Computed values

optB88-vdW//r2SCAN+rVV10 gives a full inhibitor layer of trimethoxy(propyl)silane (bound by Si(nPr)(OMe)3 + H* → SiC5H13O2* + CH4O) on amorphous HfO2 with 6.7 OH/nm² (inhibitor coverage 2.5 nm⁻² (molecules), 1.19 nm² cell) (remark: r2SCAN+rVV10 missed its lab check on layers' densities and losses; one patch of a glass that a learned potential made) a total reaction energy of the layer divided by its number of molecules of -0.98 eV and a ΔE for re-adding the most weakly bound molecule to the layer of -0.69 eV.

ωB97M-V//r2SCAN+rVV10 predicts that a full inhibitor layer of acetylacetone (enol) (bound by Hacac + H* → C5H7O2* + H2) on Si(100) (2×1) reconstructed surface with every dimer atom capped by one H (inhibitor coverage 3.4 nm⁻² (molecules), 1.18 nm² cell) (remark: r2SCAN+rVV10 missed its lab check on layers' densities and losses; this layer may not form) has a total reaction energy of the layer divided by its number of molecules of -0.44 eV and a ΔE for re-adding the most weakly bound molecule to the layer of -0.37 eV.

r2SCAN+rVV10 gives a full inhibitor layer of aniline (bound by aniline + OH* → C6H6N* + H2O) on hydroxylated m-ZrO2(-111) with 4.5 bridging OH/nm² (inhibitor coverage 2.3 nm⁻² (molecules), 1.33 nm² cell) (remark: this method missed its lab check on layers' densities and losses) a total reaction energy of the layer divided by its number of molecules of 0.01 eV and a ΔE for re-adding the most weakly bound molecule to the layer of -0.02 eV.

optB88-vdW//r2SCAN+rVV10 predicts that a full inhibitor layer of methanethiol (bound by MeSH → CH3S* + ½ H2) on clean Cu(111) (inhibitor coverage 6.1 nm⁻² (molecules), 1.48 nm² cell) (remark: r2SCAN+rVV10 missed its lab check on layers' densities and losses) has a total reaction energy of the layer divided by its number of molecules of -1.04 eV and a ΔE for re-adding the most weakly bound molecule to the layer of -1.03 eV.

RPBE//r2SCAN+rVV10 predicts that a full inhibitor layer of ethanol (bound by EtOH → C2H5O* + ½ H2) on bare Ru(0001) (1.57 nm² cell, 5.7 molecules per nm²) (remark: r2SCAN+rVV10 missed its lab check on layers' densities and losses) has a total reaction energy of the layer divided by its number of molecules of 0.30 eV and a ΔE for re-adding the most weakly bound molecule to the layer of 0.84 eV.

rev-vdW-DF2//r2SCAN+rVV10 gives a full inhibitor layer of benzotriazole (bound by benzotriazole → C6H5N3*) on clean Mo(110) (inhibitor coverage 2.0 nm⁻² (molecules), 1.54 nm² cell) (remark: r2SCAN+rVV10 missed its lab check on layers' densities and losses; sensitive to the site) a total reaction energy of the layer divided by its number of molecules of -5.57 eV and a ΔE for re-adding the most weakly bound molecule to the layer of -5.38 eV.

rev-vdW-DF2//r2SCAN+rVV10 gives a full inhibitor layer of acetic acid (bound by AcOH + OH* → C2H3O2* + H2O) on amorphous Al2O3 with 7.2 OH/nm² (inhibitor coverage 5.4 nm⁻² (molecules), 1.11 nm² cell) (remark: r2SCAN+rVV10 missed its lab check on layers' densities and losses; one patch of a glass that a learned potential made; the full layer is unfavourable at 200 °C and 100 Pa; the slab has a lower form) a total reaction energy of the layer divided by its number of molecules of -0.29 eV and a ΔE for re-adding the most weakly bound molecule to the layer of 0.11 eV.

r2SCAN+rVV10 gives a full inhibitor layer of 1-hexyne (bound by BuCCH → C6H9* + ½ H2) on clean (100) surface of TiN (inhibitor coverage 5.6 nm⁻² (molecules), 1.78 nm² cell) (remark: this method missed its lab check on layers' densities and losses; its electronic state is in doubt; the full layer is unfavourable at 200 °C and 100 Pa) a total reaction energy of the layer divided by its number of molecules of -0.71 eV and a ΔE for re-adding the most weakly bound molecule to the layer of -0.68 eV.

ωB97M-V//r2SCAN+rVV10 predicts that a full inhibitor layer of 1,2,4-triazole (bound by triazole + NH2* → C2H2N3* + NH3) on amorphous Si3N4 with 4.3 NH2 and 4.3 NH per nm² (1.16 nm² cell, 3.4 molecules per nm²) (remark: r2SCAN+rVV10 missed its lab check on layers' densities and losses; one patch of a glass that a learned potential made; the slab has a lower form; this layer may not form) has a total reaction energy of the layer divided by its number of molecules of -0.28 eV and a ΔE for re-adding the most weakly bound molecule to the layer of -0.01 eV.

r2SCAN+rVV10 gives a full inhibitor layer of ethanol (bound by EtOH → C2H5O* + ½ H2) on clean Co(0001) (inhibitor coverage 5.4 nm⁻² (molecules), 1.47 nm² cell) (remark: this method missed its lab check on layers' densities and losses) a total reaction energy of the layer divided by its number of molecules of -0.95 eV and a ΔE for re-adding the most weakly bound molecule to the layer of -0.67 eV.

optB88-vdW//r2SCAN+rVV10 gives a full inhibitor layer of aniline (bound by aniline → C6H6N* + ½ H2) on bare WC(0001), ending in W (inhibitor coverage 3.4 nm⁻² (molecules), 0.88 nm² cell) (remark: r2SCAN+rVV10 missed its lab check on layers' densities and losses; another form of the layer is likelier) a total reaction energy of the layer divided by its number of molecules of -1.27 eV and a ΔE for re-adding the most weakly bound molecule to the layer of -1.09 eV.

RPBE//r2SCAN+rVV10 predicts that a full inhibitor layer of trichloro(propyl)silane (bound by Si(nPr)Cl3 → SiC3H7* + 3 Cl*) on clean W(110) (inhibitor coverage 1.3 nm⁻² (molecules), 1.48 nm² cell) (remark: r2SCAN+rVV10 missed its lab check on layers' densities and losses) has a total reaction energy of the layer divided by its number of molecules of -2.90 eV and a ΔE for re-adding the most weakly bound molecule to the layer of -2.88 eV.

r2SCAN+rVV10 gives a full inhibitor layer of 3-hexyne (bound by hexyne + H* → C6H11*) on amorphous WO3 with an OH density of 4.1 nm⁻², as a model of native W oxide (inhibitor coverage 2.7 nm⁻² (molecules), 1.46 nm² cell) (remark: this method missed its lab check on layers' densities and losses; one patch of a glass that a learned potential made) a total reaction energy of the layer divided by its number of molecules of -1.70 eV and a ΔE for re-adding the most weakly bound molecule to the layer of -1.43 eV.

rev-vdW-DF2//r2SCAN+rVV10 gives a full inhibitor layer of aniline (bound by aniline → C6H6N* + H*, opening a bond of the surface) on noncrystalline SiO2 with a surface Si-CH3 concentration of 4.1 per nm² (inhibitor coverage 2.8 nm⁻² (molecules), 1.45 nm² cell) (remark: r2SCAN+rVV10 missed its lab check on layers' densities and losses; one patch of a glass that a learned potential made; sensitive to the site; the slab may have a lower form; this layer may not form) a total reaction energy of the layer divided by its number of molecules of -0.60 eV and a ΔE for re-adding the most weakly bound molecule to the layer of -0.09 eV.

r2SCAN+rVV10 gives a full inhibitor layer of ethanol (bound by EtOH + OH* → C2H5O* + H2O) on amorphous MoO3, OH coverage 4.1 nm⁻² (native MoOx model) (inhibitor coverage 3.4 nm⁻² (molecules), 1.46 nm² cell) (remark: this method missed its lab check on layers' densities and losses; one patch of a glass that a learned potential made) a total reaction energy of the layer divided by its number of molecules of -0.10 eV and a ΔE for re-adding the most weakly bound molecule to the layer of -0.06 eV.

RPBE//r2SCAN+rVV10 gives a full inhibitor layer of ethanol (bound by EtOH → C2H5O* + ½ H2) on clean Pt(111) (inhibitor coverage 4.2 nm⁻² (molecules), 1.67 nm² cell) (remark: r2SCAN+rVV10 missed its lab check on layers' densities and losses) a total reaction energy of the layer divided by its number of molecules of 0.50 eV and a ΔE for re-adding the most weakly bound molecule to the layer of 1.05 eV.